Computed values

cinnabar-type cadmium telluride | DFT-PBE | formation energy -0.35 eV/atom; vs experiment: CdTe (F-43m): formation enthalpy = -24 kcal/mol (300 K)
tetragonal ZrYbS<sub>2</sub>F<sub>2</sub> (P4mm) | SevenNet-0 (machine-learned potential) | formation energy -2.60 eV/atom